Calculations on the reaction O-H* + O-Hf(OtBu)3* → (O)2Hf(OtBu)2* + tBuOH (later ligand exchange; following O-H* + Hf(OtBu)4 → O-Hf(OtBu)3* + tBuOH; the grafted Hf is bonded to two O of the surface) on hydroxylated monoclinic HfO2(-111), with 2.3 terminal OH and 2.3 bridging OH per nm² (1.31 nm² cell) with r2SCAN+rVV10 (remark: not checked against measurements) yield a reaction energy (to the separated products, at the best site found) of 1.92 eV.

With r2SCAN+rVV10, we obtain for MoCl<sub>5</sub> on the α-cristobalite SiO<sub>2</sub>(101) facet with 4.9 F atoms per nm² (intact molecule, surface coverage 0.61 nm^-2) a net Bader charge on the adsorbate of 0.03 e, a vacuum level shift on adsorption of -0.32 eV and a magnitude of the adsorbate's Hirshfeld spin moment of 0.99 μB.